{"formula": "MnFe2Ni", "sg": "P4/mmm", "case": "(111) surface plane", "xc": "RPBE", "remark": "on (111), next to Fe, Mn and Ni", "dissociative adsorption barrier of gas-phase N2 (RPBE) [eV]": 1.04, "activation barrier Ea for N2(ads) dissociation calculated with the RPBE functional [eV]": 1.17, "RPBE energy of the N2 dissociation transition state relative to the gas-phase molecule and clean surface [eV]": 1.04, "E_ads(dissociated N2, adjacent fragments, RPBE) [eV]": -0.18}
{"formula": "Co2P", "sg": "Pnma", "case": "(210) surface", "xc": "RPBE", "remark": "on (210), next to Co and P", "dissociative adsorption barrier of gas-phase N2 (RPBE) [eV]": 2.29, "activation barrier Ea for N2(ads) dissociation calculated with the RPBE functional [eV]": 2.54, "RPBE energy of the N2 dissociation transition state relative to the gas-phase molecule and clean surface [eV]": 2.29, "E_ads(dissociated N2, adjacent fragments, RPBE) [eV]": 0.70}
{"formula": "Mo3P", "sg": "I-42m", "case": "(110) surface plane", "xc": "RPBE", "remark": "on (110), next to Mo", "dissociative adsorption barrier of gas-phase N2 (RPBE) [eV]": 1.65, "activation barrier Ea for N2(ads) dissociation calculated with the RPBE functional [eV]": 2.16, "RPBE energy of the N2 dissociation transition state relative to the gas-phase molecule and clean surface [eV]": 1.65, "E_ads(dissociated N2, adjacent fragments, RPBE) [eV]": 0.15}
{"formula": "ThCr2Si2-type SmCo2P2", "case": "(001) surface plane", "xc": "RPBE", "remark": "on (001), nearest to P and Sm", "dissociative adsorption barrier of gas-phase N2 (RPBE) [eV]": 2.09, "activation barrier Ea for N2(ads) dissociation calculated with the RPBE functional [eV]": 2.66, "RPBE energy of the N2 dissociation transition state relative to the gas-phase molecule and clean surface [eV]": 2.09}
{"formula": "MoCoP", "sg": "P-62m", "case": "(11-21) surface", "xc": "RPBE", "remark": "on the CoP side of (11−21), next to Co and Mo", "dissociative adsorption barrier of gas-phase N2 (RPBE) [eV]": 0.47, "activation barrier Ea for N2(ads) dissociation calculated with the RPBE functional [eV]": 1.07, "RPBE energy of the N2 dissociation transition state relative to the gas-phase molecule and clean surface [eV]": 0.47, "E_ads(dissociated N2, adjacent fragments, RPBE) [eV]": -1.99}
{"formula": "Lu3Ru2In", "sg": "Cmcm", "case": "(010) surface", "xc": "RPBE", "remark": "on (010), next to Lu and Ru", "dissociative adsorption barrier of gas-phase N2 (RPBE) [eV]": 0.74}
{"formula": "Ta2WB2", "sg": "Pmmn", "case": "(001) surface plane", "xc": "RPBE", "remark": "on (001), nearest to Ta", "dissociative adsorption barrier of gas-phase N2 (RPBE) [eV]": 0.01}
{"formula": "HfCo3B2", "sg": "P6/mmm", "case": "(11-21) surface plane", "xc": "RPBE", "remark": "on (11−21), next to Co and Hf", "dissociative adsorption barrier of gas-phase N2 (RPBE) [eV]": 0.39}
{"formula": "La2Ni2Al", "sg": "Immm", "case": "(011) surface plane", "xc": "RPBE", "remark": "on (011), nearest to Ni", "dissociative adsorption barrier of gas-phase N2 (RPBE) [eV]": 0.04}